According to HSE06, cesium cadmium fluoride (R3̄m, No. 166) (ε_biaxial = +3%, strain plane (111) in the ordered-cell basis) has a calculated largest gap near E_F of 5.182 eV and a calculated E_gap (HOMO-LUMO) of 5.182 eV. At the PBEsol level, neutral Te_{Cd} in Cd₄TeSe₃ (P4̄3m, No. 215) (32-site supercell) shows a calculated largest gap near E_F of 0.402 eV and a calculated E_gap (HOMO-LUMO) of 0.208 eV. According to LDA, GaAl₆As₅Sb₂ (Cm, No. 8) has a calculated largest gap near E_F of 0.260 eV and a calculated E_gap (HOMO-LUMO) of 0.260 eV. According to GLLB-SC, SnSi₅C₆ (P31m, No. 157) has a calculated largest gap near E_F of 4.027 eV and a calculated E_gap (HOMO-LUMO) of 4.027 eV. Experimentally, undoped CaSe (NaCl type, Fm-3m) has a band gap of 3.85 eV (single crystal, 2 K, indirect, X conduction band to Gamma valence band). According to r2SCAN, Pb_{Ca} in B1 calcium selenide (1 of 16 replaced) has a calculated largest gap near E_F of 2.674 eV and a calculated E_gap (HOMO-LUMO) of 2.674 eV. At the PBEsol level, Li₂NbSbO₆ (R3, No. 146) shows a calculated largest gap near E_F of 2.641 eV and a calculated E_gap (HOMO-LUMO) of 2.641 eV. At the HSE06@PBE level, GeSiN₂O (Cc, No. 9) shows a calculated largest gap near E_F of 5.603 eV and a calculated E_gap (HOMO-LUMO) of 5.603 eV. According to HSE06@PBE, HfGe₂N₄ (R3m, No. 160) has a calculated largest gap near E_F of 2.046 eV and a calculated E_gap (HOMO-LUMO) of 2.046 eV. At the PBEsol level, a neutral Ge vacancy (site 1 of 2) in ScGe2NbO8 (I-4) (24-atom cell) shows a calculated largest gap near E_F of 2.033 eV and a calculated E_gap (HOMO-LUMO) of 0.087 eV. Experiment gives undoped Ga2O3 (α, corundum, R-3c) a band gap of 5.1 eV. According to BLYP+D3, neutral Liᵢ in alpha-gallium(III) oxide (R3̄c, No. 167) (40-site supercell) has a calculated largest gap near E_F of 2.963 eV and a calculated E_gap (HOMO-LUMO) of 0.000 eV. At the PBEsol level, neutral V_{O} (site 3 of 5) in CdZn₄O₅ (Cm, No. 8) (30-site supercell) shows a calculated largest gap near E_F of 1.545 eV and a calculated E_gap (HOMO-LUMO) of 1.545 eV. At the r2SCAN level, In₃GaO₆ (R3, No. 146) shows a calculated largest gap near E_F of 2.028 eV and a calculated E_gap (HOMO-LUMO) of 2.028 eV. Measurements on undoped PbO (orthorhombic, Pbcm) find a band gap of 2.7 eV (indirect). At the HSE06@PBE level, Ag_{Pb} in massicot (lead monoxide) (1 of 16 replaced) shows a calculated largest gap near E_F of 1.654 eV, a calculated E_gap (HOMO-LUMO) of 1.091 eV, a net spin magnetisation per cell of 0.998 Bohr magnetons and a max. atomic spin moment m_s of 0.320 Bohr magnetons. According to RPBE, neutral V_{Pb} (next to 3 S and 3 Se) in Pb₃S₂Se (P3̄m1, No. 164) (24-site supercell) has a calculated largest gap near E_F of 0.357 eV and a calculated E_gap (HOMO-LUMO) of 0.000 eV. According to B3LYP, In₂Ga₂AlAs₅ (Cm, No. 8) has a calculated largest gap near E_F of 1.025 eV and a calculated E_gap (HOMO-LUMO) of 1.025 eV. According to PBE, Se_{Cl} in Mg₂PCl (R3m, No. 160) (1 of 7 replaced) has a calculated largest gap near E_F of 0.556 eV and a calculated E_gap (HOMO-LUMO) of 0.000 eV. According to PBE0+D3(BJ)-ATM, Al₂InN₃ (Cmc2₁, No. 36) has a calculated largest gap near E_F of 4.054 eV and a calculated E_gap (HOMO-LUMO) of 4.054 eV. At the PBEsol level, Al₂AsSb (P3m1, No. 156) shows a calculated largest gap near E_F of 0.409 eV and a calculated E_gap (HOMO-LUMO) of 0.409 eV. At the HSE06@PBE level, Mo4SSe7 (Pm) shows a calculated largest gap near E_F of 1.254 eV and a calculated E_gap (HOMO-LUMO) of 1.254 eV. At the PBEsol level, Mg2Pb2SSe3 (P1) shows a calculated largest gap near E_F of 0.600 eV and a calculated E_gap (HOMO-LUMO) of 0.600 eV. According to HSE06, a neutral Zn vacancy in Mg2ZnO3 (Immm) (30-atom cell) has a calculated largest gap near E_F of 4.095 eV, a calculated E_gap (HOMO-LUMO) of 0.213 eV, a net spin magnetisation per cell of 1.996 Bohr magnetons and a max. atomic spin moment m_s of 0.322 Bohr magnetons. At the LDA level, MgZn₂Te₃ (Imm2, No. 44) shows a calculated largest gap near E_F of 1.351 eV and a calculated E_gap (HOMO-LUMO) of 1.351 eV. In experiments on undoped SiC (β (cubic, 3C), F-43m), the band gap is 2.3 eV. At the PBEsol level, B_{C} in zinc-blende silicon carbide (1 of 16 replaced) shows a calculated largest gap near E_F of 0.928 eV and a calculated E_gap (HOMO-LUMO) of 0.000 eV. According to GFN1-xTB (tight binding), As_{Ge} (site 4 of 5) in Ge₅Si₃ (P3m1, No. 156) (1 of 45 replaced) has a calculated largest gap near E_F of 0.238 eV and a calculated E_gap (HOMO-LUMO) of 0.000 eV.